Calculated properties

At the PBEsol (partly with r²SCAN force constants) + T-matrix and Boltzmann transport level, Be on Si's site in beta-Si3N4 in P63/m (charge -2, no free-carrier scattering, 1e20 defects/cm³, averaged over directions) (remark: the same calculation in r2SCAN missed its lab check on dopants that give free carriers; the defect's scattering is probably a little low; the change in the bonds probably reaches beyond the atoms calculated; this method makes the pure crystal's conductivity far too high) shows an increase in inverse thermal conductivity at 300 K of 1.5 m K/kW.